Formula  Space group  Case  Functional  Remark  Result
tetragonal Cd₄MnSe₄Te  I4̄  -  GGA-PBEsol  -  highest spin magnetic moment among all atomic sites 4.220 μ_B
(001) trirutile NiTa₂O₆ surface  -  film 18.0 angstroms in thickness  r²SCAN  -  highest spin magnetic moment among all atomic sites 1.698 μ_B
(001) orthorhombic CoTeO₃ surface  Pnma  film 10.5 angstroms in thickness  GGA-PBEsol  not the ground state  highest spin magnetic moment among all atomic sites 2.464 μ_B
monoclinic NpSeO₅  P2₁/m  ultrathin sheet, thickness of 2 layers  HISS  -  highest spin magnetic moment among all atomic sites 0.814 μ_B
tetragonal LaMoO₄  I4₁/amd  -  r2SCAN+rVV10  -  highest spin magnetic moment among all atomic sites 0.506 μ_B
(001) monoclinic CoVO₄ surface  C2/m  film 5.9 angstroms in thickness  PBEsol+SOC  -  highest spin magnetic moment among all atomic sites 1.836 μ_B; largest absolute orbital contribution to an atom's magnetic moment 0.143 μ_B
cubic BaSrZrMnO₆  F4̄3m  -  r2SCAN+SOC  not the ground state  highest spin magnetic moment among all atomic sites 2.760 μ_B; largest absolute orbital contribution to an atom's magnetic moment 0.018 μ_B
rhombohedral Rb₂FeSe₂O₆  R3̄m  -  Hartree-Fock  -  highest spin magnetic moment among all atomic sites 3.789 μ_B
quadruple perovskite EuCu₃Mn₄O₁₂  -  vanadium replacing Mn, 1/8 substitution  r²SCAN  not the ground state; doubtful  highest spin magnetic moment among all atomic sites 6.250 μ_B
1T-Li₂NiO₂  -  -  HSE  -  highest spin magnetic moment among all atomic sites 1.690 μ_B
Rb₂LiCrI₆  -  slab model of the (101̄0) surface, about 14 Å thick, orientation given in the ordered crystal's axes, with bromine in place of the outermost iodine  HSE03  -  highest spin magnetic moment among all atomic sites 3.118 μ_B
CuInGeO4  Cc  Cr substituting for Ge, 1 in 4  MGGAC  doubtful: differences from other cells or methods may come from unequal k-meshes, smearings or other settings  highest spin magnetic moment among all atomic sites 1.978 μ_B
rhombohedral BaTiO₃  R3m  point defect Na_{Ba}, 1/9 substitution  N12  -  highest spin magnetic moment among all atomic sites 0.044 μ_B
tetragonal Mn₃Co₄Pt  P4̄m2  point defect Ir_{Co} (site 2 of 3), 1/16 substitution  r²SCAN  doubtful  highest spin magnetic moment among all atomic sites 3.964 μ_B
(100) α-NdB₃O₆ surface  -  film 7.9 angstroms in thickness  GGA-PBEsol  -  highest spin magnetic moment among all atomic sites 2.903 μ_B
cubic FrRbMnF₆  F4̄3m  -  r²SCAN  -  highest spin magnetic moment among all atomic sites 2.574 μ_B
rhombohedral SrCaRuCuO₆  R3  -  HSE  doubtful  highest spin magnetic moment among all atomic sites 1.928 μ_B
orthorhombic CaV₂O₅  Pmmn  -  vdW-DF-cx  not the ground state  highest spin magnetic moment among all atomic sites 0.953 μ_B
MnNi2S6  C2/m  -  LDA  -  highest spin magnetic moment among all atomic sites 2.579 μ_B
(110) orthorhombic V₂Cr₂GaSe₈ surface  Imm2  film 5.0 angstroms in thickness  r²SCAN  -  highest spin magnetic moment among all atomic sites 3.033 μ_B; near-Fermi-level density of states (DOS, window half-width ≈ 0.2 eV) 0.285 states/eV per atom; spin polarization around the Fermi energy 100 %
Mn3PtS8  R-3m  sheet, 1 layer  LDA  -  highest spin magnetic moment among all atomic sites 2.962 μ_B
(101̄0) rhombohedral MoBiF₆ surface  R3̄  film 4.9 angstroms in thickness  WC  -  highest spin magnetic moment among all atomic sites 2.386 μ_B
(101̄0) trigonal TaCrN surface  P31m  film 13.1 angstroms in thickness  r2SCAN+rVV10  -  highest spin magnetic moment among all atomic sites 2.372 μ_B
RbKMnF6  F-43m  (110) surface, 8.8 Å film  r2SCAN+rVV10  -  highest spin magnetic moment among all atomic sites 2.561 μ_B